r2SCAN + Landauer transport run on Σ9(221)[1-10] STGB in CsCl-type RuAl with Ni substituted for Al, solute coverage 3.75 atoms/nm² (remark: this method missed its lab check on pure metals' clean boundaries; may not be converged) finished: increase in resistance-area product over the clean boundary = 0.446 fΩ m², areal resistance = 1.30 fΩ m², mean electron reflectivity = 64.1 %, Landauer G/A = 0.4946 ×10¹⁵ S/m²
harmonic transition-state theory on r2SCAN+rVV10//rev-vdW-DF2 run on formation of Ir(CH2CHCH2)2* and CH2CHCH2* from Ir(CH2CHCH2)3* on iridium (111) precovered with CO at an areal density of 5.6 × 10¹⁴ cm⁻², surface cell area 1.61 nm² (remark: the same calculation in rev-vdW-DF2 missed its lab check on clean surfaces' barriers; the barrier may be too high, as the path starts above the reactants' lowest state; no saddle was found on the path; may be too fast, as any rise to the separated fragments isn't counted) finished: log10 k_f(200 °C) in s⁻¹ = 8.2, log10 k_f(300 °C) in s⁻¹ = 9.2, log10 k_f(400 °C) in s⁻¹ = 10.0